Calculated properties

When Cr5 Mg1 Se2 Te6 [R3m, rhombohedral] is calculated with HSE06, the calculated band gap is 0.00 eV. When the (0 0 1) surface plane of Ag1 S2 [Pa-3, cubic] (6.1 Å film) is calculated with HSE06, the calculated band gap is 0.00 eV. When Mg3 S1 Te2 [Imm2, orthorhombic] is calculated with evGW0@r2SCAN, the calculated band gap is 3.67 eV. When As4 O2 S1 Se3 [Cm, monoclinic] is calculated with HSE06+D3, the calculated band gap is 1.56 eV. When Al1 Ga2 In1 O6 [C2/c, monoclinic] is calculated with sX-LDA, the calculated band gap is 3.69 eV. When Be1 S2 Zn1 [Pmn21, orthorhombic] is calculated with HSE06, the calculated band gap is 3.89 eV. We ran HSE06 on a (101) film of MgZr2Au3 (about 12 Å thick ({301} on the underlying tetragonal axes), with Hg for the outermost Au) and found that its calculated band gap is 0.00 eV. We ran PBEsol on the (1 0 0) surface plane of Ag1 Ba1 Ga1 Ge2 [I-4m2, tetragonal] (6.9 Å film) and found that its calculated band gap is 0.00 eV. We ran r²SCAN on the (1 0 0) surface plane of As1 Pd1 Rh1 [P4/nmm, tetragonal] (9.6 Å film) and found that its calculated band gap is 0.00 eV. When the (1 0 0) surface plane of Au2 Pd6 Pt1 [C2/m, monoclinic] (12.5 Å film) is calculated with HSE06, the calculated band gap is 0.00 eV. We ran HISS on CoPtNi2 [I-4m2] and found that its calculated band gap is 0.00 eV. We ran HSE06 on In1 La1 O3 [Imma, orthorhombic] and found that its calculated band gap is 4.24 eV. When the (110) surface of SrCaAuAg [F-43m] (5.2 Å film) is calculated with r²SCAN, the calculated band gap is 0.00 eV. We ran PBEsol on Co1 Fe5 Hf4 Mn2 [C2/m, monoclinic] and found that its calculated band gap is 0.00 eV. We ran r2SCAN+D3(BJ) on an isolated sheet of Hf2 Se8 Ti1 Zr1 [C2/m, monoclinic] (3 layers) and found that its calculated band gap is 0.42 eV. When As1 Cs1 Zn1 [C2/m, monoclinic] is calculated with HSE12s, the calculated band gap is 1.71 eV.